DFT results

| Compound | Space group | Case | Functional | Volume [Å³ per atom] |
|---|---|---|---|---|
| Al2 In1 P3 | Pmm2 | under uniaxial strain of +2% in the [010] direction | DFT (r2SCAN) | 22.3 |